Computed values

crystal & symmetry & case & expt. & theory & remark & formation enthalpy [eV atom⁻¹] \\
\hline
hexagonal ordered W0.5Mo0.5N & P6_3/mmc & - & - & PET-OMat-S (machine-learned potential) & - & -0.35 \\
monoclinic lithium gold cobalt oxide (LiAuCo2O4) & C2/m & - & - & RPBE & - & -0.90 \\
shandite Co3S2Sn2 & - & - & - & SevenNet-0 (machine-learned potential) & - & -0.37 \\
rhombohedral PtRhCo2 intermetallic & R-3m & - & - & SCAN & doubtful: it includes the strain energy of another functional's geometry & -0.04 \\
TiMo3Ru4 & Cmmm & - & - & r2SCAN+rVV10 & doubtful: it includes the strain energy of another functional's geometry & -0.17 \\
orthorhombic Rh5CoAl6 intermetallic & Cmmm & - & - & PBE & - & -0.99 \\
cubic Sb2Se3Y4 & P-43m & - & - & PBE & - & -1.01 \\
ZnPtO3 & Cmcm & - & - & SevenNet-l3i5 (machine-learned potential) & - & -0.73 \\
tetragonal indium gallium nitride (In2GaN3) & I4/mmm & - & - & PBE & doubtful: it includes the strain energy of another functional's geometry & 0.28 \\
PbCdS2O6 & Pm & - & - & MACE-MPA-0 (machine-learned potential) & - & -1.37 \\
rhombohedral ordered In0.8Al0.2As0.2Sb0.8 & R3m & - & - & TPSS & doubtful: it includes the strain energy of another functional's geometry & -0.09 \\
monoclinic CCl2P2Sr2 & C2/m & - & - & LDA & - & -1.30 \\
trigonal cobalt cadmium oxide (CoCd5O6) & P3m1 & - & - & LDA & doubtful: it includes the strain energy of another functional's geometry & -1.04 \\
orthorhombic ordered Mo0.75W0.25Se2 & Imm2 & - & - & rev-vdW-DF2 & - & -0.65 \\
MgCdZn2S4 & Cm & - & - & PBE+D3(BJ) & - & -0.98 \\
PbSe2Te2Ti & - & freestanding sheet & - & rVV10 & doubtful: it includes the strain energy of another functional's geometry & -0.32 \\
TaAsBr & P-6m2 & - & - & LDA & - & -0.41 \\
monoclinic zinc metatitanate (ZnTiO3) & C2/m & - & ZnTiO3 (R-3): formation enthalpy = -2.681 eV/atom (298 K) & PBE+D3(BJ) & - & -2.31 \\
orthorhombic manganese niobium oxide (MnNbO4) & Cmmm & - & - & PBE & not the ground state; doubtful: it includes the strain energy of another functional's geometry & -2.25 \\
CsGeClI2 & Pmmm & - & - & revTPSS & doubtful: it includes the strain energy of another functional's geometry & -1.04 \\
monoclinic Ge2Si & Pm & - & - & rSCAN & doubtful: it includes the strain energy of another functional's geometry & 0.02 \\
tetragonal TiTaAl2 intermetallic & I4/mmm & - & - & r2SCAN & - & -0.39 \\
hexagonal MoS2Se2Ti & P-6m2 & - & - & rev-vdW-DF2 & doubtful: it includes the strain energy of another functional's geometry & -0.98 \\
monoclinic ordered Ti0.75Zr0.25Si2 & Cm & - & - & r2SCAN & - & -0.56 \\